{"formula": "orthorhombic MgHg₂S₂Se", "sg": "Cmc2₁", "xc": "DFT-LDA", "remark": "doubtful: it includes the strain energy of another functional's geometry", "ΔEf [eV atom⁻¹]": -0.68}
{"formula": "BaCa3Rh6Cu2", "sg": "R3m", "xc": "r2SCAN meta-GGA", "volume [Å3/atom]": 17.9}
{"formula": "Pd5AuSb3", "sg": "P63/mcm", "case": "at 2.5 GPa", "xc": "r²SCAN+SOC", "N(E) within ~0.4 eV of EF [states/eV per atom]": 0.378}
{"formula": "orthorhombic CoNi₇B₄", "sg": "Amm2", "case": "-1% uniaxial strain along [001]", "xc": "PBEsol+DMFT", "largest long-lived d-shell local moment in the paramagnetic state [μB]": 0.373, "largest unscreened (instantaneous) d-shell local moment [μB]": 1.459, "effective mass enhancement": 1.468}
{"formula": "wolframite-type scandium orthotantalate", "case": "+2.4% uniaxial strain along [010]", "xc": "DFT (PBEsol)", "volume [Å3/atom]": 11.7}
{"formula": "hexagonal strontium nickelate (SrNiO₃)", "sg": "P6₃mc", "xc": "DFT (PBEsol)", "bulk modulus K [GPa]": 83}
{"formula": "Sc2CoAs", "sg": "Amm2", "case": "-2.4% biaxial strain in the (010) plane", "xc": "PBEsol+DMFT", "calculated electronic band gap [eV]": 0.00}
{"formula": "trigonal ordered Mg₀.₅Cd₀.₂₅Zn₀.₂₅S", "sg": "P3m1", "case": "P3m1 order with 30% unlike pairs", "xc": "r2SCAN meta-GGA", "volume [Å3/atom]": 22.5}